amorphous HfO2 with 6.7 OH per nm², reaction C2H6ClOSi* + H* → C2H7ClOSi at a full inhibitor layer of dichlorodimethylsilane (bound by SiMe2Cl2 + H* → SiC2H6Cl* + HCl; 3.3 per nm²), 1.19 nm² cell; transition-state theory on HSE06-D3(BJ)//r2SCAN+rVV10 (remark: r2SCAN+rVV10 missed its lab check on layers' densities and losses; one patch of a glass that a learned potential made); Arrhenius activation energy of desorption of the gaseous product (250 °C) 0.98 eV; log10 of the rate constant of desorption of the gaseous product in s⁻¹ (250 °C) 8.9